Q: What does r2SCAN+rVV10 give for Sb4S3 [R-3m]?
A: The real part of the dielectric function at 633 nm is 25 and the ε2 at 633 nm is 18.

Task: estimate the r²SCAN result for CaLaIn [P63/mmc].
Answer: real part of the dielectric function at 633 nm -1.6 and ε2 at 633 nm 22

Q: What does r²SCAN give for Ca2Mg [I4/mmm]?
A: The real part of the dielectric function at 633 nm is -9.3 and the ε2 at 633 nm is 4.5.

Task: estimate the r²SCAN result for Sr2RhIr3Ge4 [P-4m2].
Answer: real part of the dielectric function at 633 nm -5.5 and ε2 at 633 nm 14

Q: What does r²SCAN give for Pd6In2Te [P-62m]?
A: The real part of the dielectric function at 633 nm is -9.2 and the ε2 at 633 nm is 23.

Task: estimate the r²SCAN result for Cu2Au5Zn2 [C2/m].
Answer: real part of the dielectric function at 633 nm -18 and ε2 at 633 nm 9.2

Task: estimate the r²SCAN result for BaGa2Ge2 [Cmcm].
Answer: real part of the dielectric function at 633 nm 15 and ε2 at 633 nm 32

Task: estimate the r2SCAN+rVV10 result for Ba5AuBi2O [P4/mmm].
Answer: real part of the dielectric function at 633 nm 7.6 and ε2 at 633 nm 7.0

Task: estimate the r²SCAN result for RhAuSn4 [Pbam].
Answer: real part of the dielectric function at 633 nm -3.4 and ε2 at 633 nm 30

Task: estimate the r²SCAN result for MgNi2Si [Pnma].
Answer: real part of the dielectric function at 633 nm -4.0 and ε2 at 633 nm 16

Task: estimate the r²SCAN result for Ca2MgAg [P4/mmm].
Answer: real part of the dielectric function at 633 nm -7.6 and ε2 at 633 nm 7.2

Task: estimate the r²SCAN result for Sc4Ni2Pd [R-3m].
Answer: real part of the dielectric function at 633 nm -1.7 and ε2 at 633 nm 12

Q: What does r²SCAN give for SrMgAg [P-62m]?
A: The real part of the dielectric function at 633 nm is -11 and the ε2 at 633 nm is 7.7.

Q: What does r²SCAN give for LaY2AlC [P4/mmm]?
A: The real part of the dielectric function at 633 nm is 6.1 and the ε2 at 633 nm is 18.

Task: estimate the r²SCAN result for MnCo [R-3m].
Answer: real part of the dielectric function at 633 nm -5.1 and ε2 at 633 nm 22

Task: estimate the r²SCAN result for BaIn2Sn2 [I4/mmm].
Answer: real part of the dielectric function at 633 nm -1.1 and ε2 at 633 nm 24

Task: estimate the r²SCAN result for Sc3HfPt2 [Pmc21].
Answer: real part of the dielectric function at 633 nm 3.5 and ε2 at 633 nm 19

Q: What does r²SCAN give for HfZr2TiCu2 [P4mm]?
A: The real part of the dielectric function at 633 nm is 0.08 and the ε2 at 633 nm is 23.

Task: estimate the r²SCAN result for La2RhIrAs2O2 [P-4m2].
Answer: real part of the dielectric function at 633 nm 9.6 and ε2 at 633 nm 4.9

Q: What does r²SCAN give for Nb2VAlB8 [P6/mmm]?
A: The real part of the dielectric function at 633 nm is 0.62 and the ε2 at 633 nm is 20.

Task: estimate the r²SCAN result for CaLa2Pd4Al3 [P-4m2].
Answer: real part of the dielectric function at 633 nm -5.1 and ε2 at 633 nm 13

Q: What does r²SCAN give for Ba2Pd4Al3 [Cmce]?
A: The real part of the dielectric function at 633 nm is -3.3 and the ε2 at 633 nm is 12.

Q: What does r²SCAN give for Sr3Mg2In3 [Cmcm]?
A: The real part of the dielectric function at 633 nm is -8.9 and the ε2 at 633 nm is 18.

Q: What does r²SCAN give for Sr2CuSn6 [Amm2]?
A: The real part of the dielectric function at 633 nm is -3.5 and the ε2 at 633 nm is 18.

Q: What does r²SCAN give for AgBiO3 [R-3]?
A: The real part of the dielectric function at 633 nm is 4.1 and the ε2 at 633 nm is 5.1.

Q: What does r²SCAN give for La2Pd3CuSn4 [P-4m2]?
A: The real part of the dielectric function at 633 nm is -4.1 and the ε2 at 633 nm is 15.

Q: What does r²SCAN give for LaAg2In2 [I4/mmm]?
A: The real part of the dielectric function at 633 nm is -6.1 and the ε2 at 633 nm is 14.

Task: estimate the r2SCAN+rVV10 result for Y6Sn2SbSe3 [C2/m].
Answer: real part of the dielectric function at 633 nm 6.6 and ε2 at 633 nm 11

Task: estimate the r²SCAN result for MoCrSi4 [P4/mmm].
Answer: real part of the dielectric function at 633 nm 23 and ε2 at 633 nm 8.9

Q: What does r²SCAN give for Pd8P2Te [C2/m]?
A: The real part of the dielectric function at 633 nm is -5.3 and the ε2 at 633 nm is 15.

Q: What does r²SCAN give for La2YRhPd2Sn3 [Amm2]?
A: The real part of the dielectric function at 633 nm is 4.9 and the ε2 at 633 nm is 20.

Task: estimate the r²SCAN result for NbFeRh6 [P4/mmm].
Answer: real part of the dielectric function at 633 nm -5.1 and ε2 at 633 nm 48